| compound | system | method | remark | Ir 4f7/2 binding energy (referenced to the Fermi level, calibrated to one measured line) [eV] | Ir 4f7/2 binding energy shift relative to the substrate peak [eV] |
|---|---|---|---|---|---|
| bare Ir(111) surface | surface Ir atom (bonded to 9 Ir, and to Ti of the adsorbate; 0.1 Å above the adsorbate-free surface's top heavy atom) beside the adsorbed product of the step TiCl4 → TiCl3* + Cl*, coverage 0.98 per nm² | PBEsol ΔSCF on r2SCAN+rVV10 geometries | its lab check passed, but had no case like this; the product may have lower forms | 60.54 | -0.27 |